DFT results

Calculations on BeCuF4 (No. 14) with GGA-PBEsol yield a highest spin moment of any atom of 0.731 μB. With r2SCAN+SOC, we obtain for copper metasilicate (No. 51) (remark: not the ground state) a highest spin moment of any atom of 0.693 μB and a largest magnitude of the atomic orbital moment μL of 0.027 μB. With HISS, we obtain for TiFeO3 (No. 38) a highest spin moment of any atom of 3.528 μB. Experimentally, TiFeO3 (ilmenite, R-3) has an ordered moment of 4 μB (for Fe). With HSE06+D3(BJ), we obtain for CeHI2 (No. 194) a highest spin moment of any atom of 0.947 μB.